## Sn on the Cu site at the (101)[010] symmetric tilt grain boundary of θ-CuAl2, solute coverage of 4.34 nm⁻²
r2SCAN meta-GGA results
remark: a lower structure of the clean boundary exists; the solute changed the boundary's structure
shortest Sn-Cu contact: 2.65 Å
shortest Sn-Al contact: 2.75 Å
Bader-analysis charge state of the tin solute (negative = electrons gained): -0.71 e
expansion normal to the boundary relative to the clean boundary: 0.90 Å